Calculated properties

| Compound | Space group | System | Functional | Remark | Result |
|---|---|---|---|---|---|
| reaction Cu(dmap)2* → Cu(dmap)* + dmap* on Al-terminated θ-CuAl2(001) precovered with 2.7 CH3CH(CH2)CH3 per nm² | - | 1.83 nm² cell, dmap: 1-dimethylamino-2-propoxide | RPBE//rev-vdW-DF2 | the surface itself rearranges; the layer rearranges into a higher form than its reference, and a lower one may exist; the search may have missed a lower arrangement of the layer; it binds differently on the clean surface; the clean surface's value is doubtful; the top lies below the separated reactants or products | transition-state energy relative to that on the clean surface, both referenced to the gas phase 2.59 eV |
| rutile SnO2 | P42/mnm | Ga on Sn's site next to N on O's site, charge -1, spin 1/2, about C2v symmetry, nucleus: Sn with 5 O at 2.07 to 2.09 Å and 1 N at 2.11 Å, 2.11 Å from the atom with the most spin, mean of 2 alike | PBEsol on HSE06 geometries | the isotropic part lacks core polarization | isotropic ¹¹⁹Sn hyperfine coupling constant A_iso 447 MHz; ¹¹⁹Sn dipolar hyperfine coupling T (A∥ = a_iso + 2T) 8.76 MHz |
| an N dangling bond (backed by three Ga) with S in place of the N near the interface of Si3N4 on the polar faces of GaN | - | 1.0 Å into the GaN from interface 2, the N face, (000-1), of GaN against Si3N4 | HISS | one site in one model; a metastable level in HSE06; the carrier is trapped on other atoms nearby; the same calculation in HSE06 missed its lab check | +1/0 CTL relative to the GaN VBM 1.22 eV |
| elementary step SiH2Cl2* → SiH2Cl* + Cl* on NbSi2(10-12) (Si termination) with N(CH3)2 pre-adsorbed at 3.9 per nm² | - | 1.53 nm² surface supercell | harmonic transition-state theory on rev-vdW-DF2 | this method missed its lab check on clean surfaces' barriers; the surface itself rearranges; the barrier may be far too high, as the path may not begin at the reactant's lowest pose; the layer rearranges into a higher form than its reference, and a lower one may exist; getting through the layer probably has a higher barrier; the saddle is mainly another motion than the bond's breaking; further bonds break past the saddle | log10(k_rev/s⁻¹) at 300 °C, per site at unit coverages 2.3 |
| gas-phase formation of RuH(O)F3 and SiHCl2F from RuOF4 and SiH2Cl2 via ligand exchange | - | - | CCSD(T)//ωB97X-D3(BJ) | not checked against measurements; its basis overbinds saddles with such heavy atoms, so the barrier is probably too low | Δ‡H at 298 K (singlet PES, referenced to separated reactants) 42.0 kJ mol⁻¹ |
| dissociation of adsorbed CH3CH2OH into adsorbed CH3CHOH and H on CO-precovered Ru(0001) (9.8 CO per nm²) | - | 1.02 nm² surface supercell | RPBE//rev-vdW-DF2 | the barrier may be too high, as the path starts above the reactants' lowest state; the reactant is unbound in this method, so this means little | E_TS − E_IS, with the adsorbed reactant as initial state 1.78 eV |
| amorphous In2O3 | - | In atom (bonded to 5 O; 3.30 Å from the defect) at interstitial H (charge -1; as H on metal; nearest metals In at 1.9 Å, In at 2.0 Å, In at 2.8 Å, In at 3.0 Å and In at 3.3 Å) | LAK on r²SCAN geometries | such values missed their lab check, which had only other elements; a learned potential made the glass; usually not the lowest form at this charge | ¹¹⁵In NQCC (C_Q) 200 MHz |
| amorphous InGaO_x (In/Ga = 1/5) | - | Ga atom (bonded to 6 O at 1.88 to 2.10 Å), pristine, quenched model 4 | LAK on r²SCAN geometries | such values missed their lab check; a learned potential made the glass | quadrupole interaction constant C_Q of the ⁷¹Ga nucleus 10.9 MHz |
| surface step Al(CH3)3(ads) → Al(CH3)2(ads) + CH3(ads) on Al/Ir-terminated IrAl(110) with a preadsorbed F coverage of 9.8 nm⁻² | - | 1.02 nm² surface supercell | r²SCAN+rVV10//rev-vdW-DF2 | the same calculation in rev-vdW-DF2 missed its lab check on clean surfaces' barriers; the surface itself rearranges; an adsorbed state may be short-lived; the layer rearranges into a higher form than its reference, and a lower one may exist; the layer has a lower arrangement that the search missed; the search may have missed a lower arrangement of the layer; may include a further rebuilding of the surface; an earlier saddle may be higher | reverse barrier height, E_b,rev, from products at infinite separation on the surface 0.54 eV |
| CaF2 (calcium difluoride) | Fm-3m | vacancy-Y pair (V(Ca)–Y(Ca)), ground-state configuration in each charge state | HSEsol | not checked against measurements | (0/-1) defect level above the top of the valence band 1.47 eV; linear pressure coefficient of ε(0/-1) − E_VBM 31 meV/GPa; pressure coefficient of E_C − ε(0/-1) 38 meV/GPa |
| H-terminated 4H-SiC(0001) (one H per top Si) with 12.2 H per nm² replaced by Br | - | reaction H(surface) + 1/2 Br2(g) → Br(surface) + 1/2 H2(g), surface unit cell of 0.98 nm² | r²SCAN+rVV10 | this method missed its lab check on metals; a rebuilt layer, which a real surface needn't reach; on the hexagonally stacked one of this polytype's two terraces | integral reaction energy at this coverage, averaged from zero coverage -0.41 eV |
| m-zirconium oxide | - | Si-N pair (Si(Zr)–N(O)), charge +2, spin 1/2, on the O site with 3 Zr at a mean 2.09 Å, about C1 symmetry, nucleus: N with 1 O at 1.36 Å, 1 Si at 1.84 Å and 1 Zr at 2.24 Å, part of the defect and with the most spin | r²SCAN on HSE06 geometries | - | N↑ − N↓ in the atom's Voronoi cell 0.731 electrons |
| AlN (aluminium nitride) | - | Sc-O pair (Sc(Al)–O(N)), charge +1, atom: O with 3 Al at 1.91 to 1.93 Å and 1 Sc at 2.10 Å, part of the defect | r²SCAN | - | ground-state partial charge on oxygen from Bader analysis -1.67 e |
| Al3 Ru2 | I4/mmm | Be diffusion by exchange with a vacancy, substitutional on the Al site, paired with V_Al | PBEsol on r²SCAN geometries | not checked against measurements; activation energies built on it missed their lab check | E_m in the (001) plane 0.92 eV; E_m (3D), upper bound 3.54 eV; highest saddle-point energy for solute jumps, relative to the most stable solute–vacancy pair 0.92 eV |
| α-aluminium oxide | - | Y-La pair (Y(Al)–La(Al)), ground-state configuration in each charge state | HSE06 | not checked against measurements | lowest principal elastic dipole moment at charge 0 (positive sign: defect expands the lattice) 29.8 eV; intermediate eigenvalue of the elastic dipole tensor in charge state 0 (positive for lattice expansion) 57.5 eV; highest principal component of the elastic dipole tensor, P_max (charge state 0, positive for expansion of the host) 60.4 eV |
| amorphous InZnO_x (In/Zn = 2/1) | - | O atom (bonded to 3 In and 1 Zn at 2.08 to 2.15 Å), pristine, quenched model 4 | LAK on r²SCAN geometries | such values missed their lab check; a learned potential made the glass | ¹⁷O quadrupole coupling constant (C_Q) 2.48 MHz |
| InGaZnO4 (indium gallium zinc oxide) | P2/m | N-Mg pair (N(O)–Mg(Zn)), with an ordered cation distribution, O site with local environment 2 Ga + 2 Zn, mean neighbour distance 1.99 Å, net spin moment 2 μB when the charge is +3 and 1 μB when it is +2, in a metastable geometry when it is +3 | r²SCAN | one charge is never the lowest (negative U); the pair isn't bound at some charges; one charge would lose its carrier to a band; from an extrapolated curve; such values missed their lab check | Franck–Condon shift d_FC in charge state +3, from the geometry of charge state +2 1.13 eV; Huang–Rhys factor on the q = +3 potential energy surface, starting from the q = +2 structure 33 |
| reactant complex of the gas-phase ligand exchange Sb(N(CH3)2)3 + AlH3 → SbH(N(CH3)2)2 + AlH2(N(CH3)2) | - | total electron spin 0 | r²SCAN-D4//ωB97X-D3(BJ) | not checked against measurements | H − H(separated reactants) at 298 K -139.8 kJ mol⁻¹ |
| amorphous phase of In-Ga-Zn-O with 4:2:3 cation stoichiometry | - | Zn atom (bonded to 4 O; 3.61 Å from the defect) at an O vacancy (charge +2; the missing O was bonded to 2 In, 1 Ga and 1 Zn; nearest metals In at 2.1 Å, Zn at 2.3 Å, Ga at 2.5 Å, In at 2.7 Å and In at 3.4 Å) | r²SCAN | such values missed their lab check; a learned potential made the glass | zinc-67 quadrupolar coupling C_Q 28.3 MHz; EFG asymmetry parameter η 0.45 |
| BAs:Mg (F-43m, [Mg] = 2.3×10²¹ cm⁻³, 6.25% of the B sublattice) | - | without spin-orbit coupling, periodic arrangement of neutral dopant atoms, undoped bulk r2SCAN cell dimensions | TASK on r²SCAN geometries | not checked against measurements | Fermi energy below the valence band edge for jellium doping of the pure host to the same hole density 0.667 eV |
| reaction iPr-dad* → CH3CH(CH3)NCHCH* + CH3CH(CH3)N* on Ni/Si-terminated NiSi(010) (axes b < a < c) | - | iPr-dad: 1,4-diisopropyl-1,4-diazabutadiene | RPBE//rev-vdW-DF2 | may include a sideways shift of the top layer, which this method favours | E_TS − E_IS, with the adsorbed reactant as initial state 0.59 eV; TS energy vs. gas-phase reactant -0.68 eV |
| amorphous GaZnO_x (Ga/Zn = 1/5) | - | Zn atom (bonded to 4 O; 3.77 Å from the defect) at an O vacancy holding one H (charge +1; as H on metal; the missing O was bonded to 5 Zn; nearest metals Zn at 2.1 Å, Zn at 2.1 Å, Zn at 2.4 Å, Zn at 2.4 Å and Zn at 2.8 Å) | HSE06 on r²SCAN geometries | such values missed their lab check; a learned potential made the glass | zinc-67 quadrupolar coupling C_Q -20.2 MHz |
| rutile cell of 16 TiO2 formula units in which 1 Gd and 1 Ta occupy Ti sites | - | energetically most favorable arrangement found, stress-free monoclinic cell (Cm), referred to ideal rutile axes with a ≤ b | LDA | not checked against measurements; the rutile cell can't hold a distortion that may lower it | length of lattice vector a 4.584 angstrom; b-axis lattice constant 4.584 angstrom; unit-cell dimension c 2.969 angstrom; cell volume per formula unit 31.19 Å3; largest cell-angle deviation Δθ_max from 90° 0.4 deg |
| decomposition of surface-bound CF3C(O)2CHC(CF3)O to surface-bound CF3C(O)2CC(CF3)O and hydrogen adatom on Ir(100) | - | - | harmonic transition-state theory on rev-vdW-DF2 | this method missed its lab check on barriers | log10 of the forward rate constant in s⁻¹ at 200 °C 7.8; log10 of the forward rate constant in s⁻¹ at 300 °C 8.7; log10 of the forward rate constant in s⁻¹ at 400 °C 9.4; log10(k_rev/s⁻¹) at 300 °C, per site at unit coverages 5.8 |
| aqueous conversion of [Ta(C2O4)2(OH)2(H2O)]⁻ (pentagonal bipyramidal, singlet, ligand bound by 4 carboxyl O) to [Ta(C2HO4)(C2O4)(OH)3]⁻ (octahedral, singlet, ligand bound by 3 carboxyl O, protonated at carboxyl O) | - | balanced by liquid water; ligand, in any protonation state: oxalate | LC-ωPBE-D3(BJ)/SMD//B3LYP-D4 with no outer waters | not checked against measurements | standard Gibbs energy change at 25 °C 11.9 kJ mol⁻¹ |
| Ba-doped tetragonal (P42/nmc) ZrO2 with Ba on 6.25% of cation sites and compensating vacancies on 3.12% of O sites | - | epitaxially strained to the (111) plane of the polar phase at -2% biaxial strain, in its own lowest-energy orientation, single Zr30Ba2O62 SQS | HSE06 on r²SCAN+rVV10 geometries | not checked against measurements; the tetragonal cell is distorted, and is tetragonal only on average | offset of the highest occupied level from that of the polar Pca2_1 film, aligned at the anions 0.08 eV; anion-aligned conduction band edge, with the polar Pca21 film's conduction band edge as zero 0.17 eV |
| Al2 As1 Sb1 | P-4m2 | Mo at an interstitial site (Mo(i)), chemically ordered alloy | r²SCAN+rVV10 with HSE06 band edges | a lower state may be missing; such peaks were too low in GaN | photoluminescence peak energy for radiative recombination of a valence-band hole with the defect in charge state 0 0.75 eV |
| HfZrO4 (hafnium zirconate) | Pc | vacancy-Ga pair (V(O)–Ga(Hf)), polar orthorhombic phase, Hf and Zr in alternate (001) planes, charge 0, spin 1/2, on the O site with 2 Hf and 1 Zr at a mean 2.11 Å, about C1 symmetry, nucleus: Zr with 6 O at 2.01 to 2.19 Å, 3.98 Å from the atom with the most spin | r²SCAN on HSE06 geometries | this charge is never the stable one; the isotropic part lacks core polarization; in a test radical the isotropic part was over 25% off the all-electron value | ⁹¹Zr dipolar hyperfine term T (A∥ = a_iso + 2T) -2.94 MHz |
| intermediate complex in the ligand exchange IrCl3 + SiH(CH3)3 → IrHCl2 + SiCl(CH3)3 in the gas phase | - | triplet, whose only reacting bonds are the old Ir-Cl and the new Ir-H | PBE0-D3(BJ)//ωB97X-D3(BJ) | not checked against measurements; strong spin-orbit coupling is left out | H − H(separated reactants) at 298 K -142.4 kJ mol⁻¹ |
| dissociation of SiH3N(CH3)2* into SiH2N(CH3)2* and H* on the Si-terminated C54 TiSi2(111) surface precovered with 10.3 Cl atoms/nm² | - | 1.36 nm² surface supercell | rev-vdW-DF2 | the layer has a lower arrangement that the search missed; the surface itself rearranges; counts from the reactant's rearranged layer; the top may be too high, as its layer is in a higher form than the reactant's; may include a further rebuilding of the surface | Si-H bond length in the transition state (breaking bond) 2.23 angstrom; magnitude of the imaginary frequency at the transition state in the rigid-slab approximation 776 cm-1; net adsorbate charge at the transition state from Bader analysis -0.12 e; ZPE(TS) − ZPE(reactant state) -0.04 eV |
| pristine TiN(100) | - | one impact of a neutral 25 eV Ar atom, normal incidence, impact parameter 0.63 Å to a topmost N and 1.49 Å to Ti at 0.2 Å below the top, T = 0 K | r²SCAN molecular dynamics | not checked against measurements; one trajectory, not a mean | Ar kinetic energy after reflection 4.00 eV; percentage of initial kinetic energy retained by the reflected argon 16.0 %; polar emission angle of reflected argon, measured from the target normal 5 deg; angular deflection of the scattered argon from its initial direction 175 deg |
| amorphous GaZnO_x (Ga/Zn = 1/2) | - | Zn atom (bonded to 4 O; 3.02 Å from the defect) at interstitial H (charge +1; as a hydroxyl; nearest metals Zn at 2.2 Å, Ga at 2.5 Å, Zn at 2.5 Å, Zn at 2.9 Å and Ga at 3.0 Å) | r²SCAN | such values missed their lab check; a learned potential made the glass | zinc-67 quadrupolar coupling C_Q -19.1 MHz; EFG asymmetry parameter η 0.56 |